Simulation summary

Calculations on GeRuS (Pmn21) with r2SCAN yield an isochoric specific heat at 298 K of 0.320 J/(g K).
Calculations on CaLaCrTiO6 (Pc) with r2SCAN+U yield a highest phonon frequency of 766 cm-1, a mean phonon frequency of 346 cm-1, a Debye temperature of the mean phonon frequency of 664 K, a widest phonon gap of 130 cm-1, a zero point energy of 64.4 meV/atom and an isochoric specific heat at 298 K of 0.518 J/(g K).